GaRhLi2 (F-43m, No. 216) by PW91 => density of states N(E) averaged over approximately EF ± 0.2 eV 0.339 states/eV per atom, mean Fermi speed 7.626 10⁵ m/s